Simulation summary

interstitial H in the subsurface of Al/Ru-terminated RuAl(110), 8 H adatoms per cell (10.5 nm⁻²), the most weakly bound one moved to its preferred site between 2.15 and 4.3 Å deep while the rest remain adsorbed
functional: rev-vdW-DF2
magnitude of the largest host-atom displacement from all H in the simulation cell: 0.16 Å
E_strain of the host lattice (whole cell, due to all H atoms): 0.42 eV